DFT results

Calculations on AgAsF6I2 in P2/m with PBEsol yield an enthalpy of formation of -1.52 eV/atom.
Calculations on ordered Sr1.5Ca1.5P2 in P3m1 with LAK yield an enthalpy of formation of -1.27 eV/atom.
With r2SCAN+rVV10, we obtain for CdTe2Tl2 in Ibam an enthalpy of formation of -0.36 eV/atom.
With r2SCAN, we obtain for Hf2RhSb3Zr3 in P63/mcm an enthalpy of formation of -0.74 eV/atom.